First-principles data

GGA-PBEsol gives a 4-atom Sb cluster on Ru(0001), with a quarter layer of O in hcp hollows (2×2) (lowest form found, unreacted with the surface) (remark: the same calculation in r2SCAN+rVV10 missed its lab check) an E_b/n relative to isolated adatoms (positive = attractive) of -0.23 eV, a detachment energy of one atom to an isolated adatom of -0.85 eV and a binding energy per atom relative to free atoms (positive = bound) of 4.16 eV.
r²SCAN gives an O atom (bonded to 1 Ga and 2 Zn; 3.60 Å from the defect) at an O vacancy (charge +2; the missing O was bonded to 2 Ga and 1 Zn; nearest metals Ga at 3.0 Å, Zn at 3.0 Å, Ga at 3.0 Å, Ga at 3.0 Å and Ga at 3.7 Å) in amorphous Ga-Zn oxide (Ga:Zn = 1:1) (remark: such values missed their lab check; a learned potential made the glass; includes a lasting rearrangement of the glass) a ¹⁷O quadrupole coupling C_Q (eQV_zz/h) of -5.27 MHz and an EFG asymmetry parameter η of 0.59.
r²SCAN predicts that a Si dangling bond (backed by three O) with added NH2 near the interface of SiO2 on Si0.75Ge0.25(110) strained to Si (4.3 Å from interface 2 on the amorphous SiO2 side) (remark: one site in one model; the site was built around H, so may be tight; a lower structure may be missing; not checked against measurements) has a dissociation energy into the defect plus a free NH2 radical (positive if bound), charge 0 conserved of 4.95 eV, a NH2 removal energy to a free NH2 radical with E_F at the Si0.75Ge0.25 valence-band maximum of 4.66 eV, an energy to remove the bound NH2 as a free radical, with E_F at mid-gap of Si0.75Ge0.25 of 4.93 eV and an energy released on binding a free NH2 radical, E_F at the CBM of Si0.75Ge0.25 of 4.95 eV.
optB88-vdW on rev-vdW-DF2 geometries predicts that an ordered monolayer of the alkyne C8H6 (R-C≡CH → RCC* + ½ H2, R = phenyl) on clean Co(0001) (molecules packed at 3.17 per nm², 1 to a cell) (remark: this kind of calculation missed its lab check; such changes were mostly too negative; noisy by about 0.05 eV) has a Φ_coated − Φ_uncoated of -1.17 eV.
HSE06 predicts that a H_Te center in rhombohedral Bi2Te3 (6c lattice site, coordination shell of 3 bismuth and 2 tellurium atoms, mean distance 3.36 Å, atoms exchanged with pure elemental reservoirs) (remark: not checked against measurements) has an E_form (E_F at midgap) of 1.58 eV, a thermodynamically stable charge state at E_F = E_VBM + E_g/2 of 1 e, an E_form at the VBM (q = +1) of 1.15 eV and an E_form at the VBM (q = -3) of 3.63 eV.
transition-state theory on RPBE//r²SCAN+rVV10 predicts that the reaction Si2H6(g) → SiH3* + SiH3* (dissociative adsorption; SiH3 goes to the Sb atom and SiH3 to the Al atom) at two bonded surface atoms (bare Al and bare Sb) on clean (110) surface of AlSb (A = 1.61 nm² per surface cell) (remark: r2SCAN+rVV10 missed its lab check on barriers) has a log₁₀ of the rate of crossing the barrier from the gas, per free site, in s⁻¹, at p = 1 Torr and T = 400 °C of -8.6, a log₁₀ of the rate of crossing the barrier from the gas, per free site, in s⁻¹, at p = 1 Torr and T = 550 °C of -6.7 and a log₁₀ of the rate of crossing the barrier from the gas, per free site, in s⁻¹, at p = 1 Torr and T = 700 °C of -5.3.
rev-vdW-DF2 predicts that a bilayer of BiTeI (Te-Bi-I from the bottom) in AbC AbC stacking (bottom-up stacking notation, uppercase anions) (remark: not checked against measurements) has an electrostatic potential difference (vacuum above minus vacuum below) of -802.7 mV, an interlayer shear mode of rigid layers of 12.7 1/cm and a layer-breathing phonon frequency with the layers treated as rigid of 21.0 1/cm.
GGA-PBEsol gives substitutional O (O_Cu) in the off-centre configuration in Al3Cu2 (space group P-3m1) (remark: not checked against measurements; a lower pair with a displaced host atom isn't counted) a relative formation energy of O (most stable site = 0) under extreme Cu-rich conditions, at which a native defect forms at no energy cost of 0.20 eV.
HSE06 on r²SCAN geometries predicts that a metal with a share of the trapped electrons at an O vacancy (charge 0) in In-Ga-Zn oxide (amorphous, 1:3:2 metal atomic ratio) (remark: such values missed their lab check; a learned potential made the glass; some sites include a lasting rearrangement of the glass) has a largest magnitude of the ⁷¹Ga quadrupole coupling constant C_Q over 35 sites where the metal is Ga of 31.6 MHz, a std. dev. (1σ) of abs(C_Q) for ⁷¹Ga over 35 sites where the atom is Ga of 6.5 MHz, an average absolute ⁷¹Ga C_Q of the 32 Ga sites with 3 O bonds of 20.0 MHz and an average absolute ⁷¹Ga C_Q of the 3 Ga sites with 4 O bonds of 14.7 MHz.
harmonic transition-state theory on rev-vdW-DF2 predicts that the reaction AlCl3* → AlCl2* + Cl* on Al/Rh-terminated RhAl(110) precovered with 3.0 CH2CHCH2 per nm² (1.01 nm² cell) (remark: this method missed its lab check on clean surfaces' barriers; may be too fast, as any rise to the separated fragments isn't counted) has a log10(k_1/s⁻¹), forward step, T = 200 °C of 4.9, a log10(k_1/s⁻¹), forward step, T = 300 °C of 6.3, a log10(k_1/s⁻¹), forward step, T = 400 °C of 7.3 and a log10(reaction probability per collision from the gas) at 300 °C, site blocking by the layer ignored of 0.0.
r²SCAN predicts that Sb_i migration in CW2 (space group P-31m) has a Bader charge of Sb in the lowest-energy configuration of 0.18 e, a magnetic moment of Sb in the lowest-energy state of 0 Bohr magnetons, a relaxation volume in the lowest-energy state of 21.1 Å^3, a minimum Sb-C distance in the ground state of 2.40 angstrom and a minimum Sb-W distance in the ground state of 2.58 angstrom.
HSE06 on r²SCAN+rVV10 geometries gives Bi/Sc co-doped BaTiO3 perovskite (4 Bi replacing Ba and 4 Sc replacing Ti per 8 f.u.) (one special quasirandom structure, stress-free) (remark: not checked against measurements) a ΔE vs. 0.5 BaTiO3 (perovskite) + 0.5 BiScO3 (perovskite) of 53.2 meV per formula unit.